Formula  Space group  Functional  Result
antifluorite lithium selenide  -  GGA-PBE  calculated band gap 2.98 eV
GaAl2As2Sb  P3m1  DFT-LDA  volume 24.4 Å³ per atom